Calculations on Y2NbIr3 (space group P63/mmc, no. 194) with GGA-PBEsol yield a lattice constant a of 5.549 Å and a lattice constant c of 8.242 Å. Calculations on Ta substituting for Zr (14-fold site) in Zr6FeSb2 (space group P31m) (1 in 18) with DFT-LDA yield a density of states within about 0.4 eV of the Fermi level of 0.962 states/eV per atom. With HISS, we obtain for the (110) surface of V2MoRu3 (space group P4/mmm, no. 123) (8.2 Å film) a calculated band gap of 0.00 eV. Calculations on Nb3Co4Ge4 (space group Immm, no. 71) with GGA-PBEsol yield a volume of 13.6 Å³ per atom.